Formula, Space group, Case, Functional, Remark, Result
Ti4TaAl5, P4/mmm, -, r2SCAN, -, volume 16 Å³ per atom
rhombohedral Bi2SbTe, "R-3m, rhombohedral", -, optB86b-vdW, doubtful: it includes the strain energy of another functional's geometry, formation energy 0.0 eV per atom
orthorhombic Al2PAs (100), "Pca2_1, orthorhombic", 13.6 Å film, PBEsol, -, electron affinity 4.3 eV
yttrium(III) oxide, -, "film, in (001) orientation,, about 13 Å thick, with Sc for the outermost Y", PBEsol, -, electron affinity 2.2 eV
cubic Mn8V3FeAl4, "Pm-3m, cubic", -, PBEsol, doubtful, formation energy -0.3 eV per atom
cubic ScAu2Al (110), "Fm-3m, cubic", 9.2 Å film, HSE06, -, work function 4.1 eV
hexagonal MgFe2 (10-10), "P6_3/mmc, hexagonal", 12.4 Å film, HSE06, doubtful: it includes the strain energy of another functional's geometry, surface energy 1.2 J/m²
trigonal Rh2NiIn3 (10-10), "P-3m1, trigonal", 3.9 Å film, WC, doubtful, density of states within about 0.2 eV of the Fermi level 0.443 states/eV per atom